First-principles data

evGW0@r2SCAN predicts that orthorhombic ScZnRhO4 in Imma, orthorhombic (+1.5% biaxial strain in the (100) plane) has a computed smallest direct gap of 2.380 eV.
SCAN0 gives InAl2NAs2 in P3m1 (-1.5% biaxial strain in the (0001) plane) a computed smallest direct gap of 0.904 eV, a strain energy of 6.496 meV atom⁻¹ and an average in-plane normal stress (+ tensile, − compressive) of -3.345 GPa.